Compound & Symmetry & System & Method & Result \\
\hline
CsLiSeO$_4$ & F-43m, No. 216 & - & r²SCANh & theoretical lowest direct band-gap energy E$_{dir}$ 5.880 eV \\
Sr$_3$Sn$_2$O$_7$ & Cmmm, No. 65 & - & DFT-r2SCAN & theoretical lowest direct band-gap energy E$_{dir}$ 2.915 eV \\
FrYSe$_2$ & R-3m, No. 166 & - & DFT-HSE06 & theoretical lowest direct band-gap energy E$_{dir}$ 3.037 eV; orientationally averaged effective hole mass (harmonic average) 0.492 m0 \\
Be$_2$Cd$_2$ZnHgS$_6$ & Cm, No. 8 & +1.5% [100]/[010] shear strain & GW (G0W0 from r²SCAN) & theoretical lowest direct band-gap energy E$_{dir}$ 2.507 eV \\
Ga$_3$AlP$_3$As & R3m, No. 160 & - & DFT-r2SCAN & theoretical lowest direct band-gap energy E$_{dir}$ 1.871 eV \\
ordered Sn$_{0.75}$Si$_{0.25}$O$_2$ & C2/m, No. 12 & - & DFT-HSE06 & theoretical lowest direct band-gap energy E$_{dir}$ 3.248 eV \\
V4Rh4Ga2BiSb & I-4 & - & DFT-PBEsol & theoretical lowest direct band-gap energy E$_{dir}$ 0.194 eV \\
K2Li2SeTe & P4mm & - & DFT-PBEsol & theoretical lowest direct band-gap energy E$_{dir}$ 2.399 eV \\
PbSe$_2$ & Pa-3, No. 205 & - & DFT-HSE06 & theoretical lowest direct band-gap energy E$_{dir}$ 1.290 eV \\
HfZr$_2$SnO$_8$ & P-42m, No. 111 & - & RS-DDH & theoretical lowest direct band-gap energy E$_{dir}$ 5.977 eV \\
InAl2B2N5 & Imm2 & +1.5% uniaxial strain along [001] & DSH & theoretical lowest direct band-gap energy E$_{dir}$ 4.141 eV \\
ordered Cd$_{0.8}$Hg$_{0.2}$Se & I-4m2, No. 119 & - & rMGGAC & theoretical lowest direct band-gap energy E$_{dir}$ 1.438 eV \\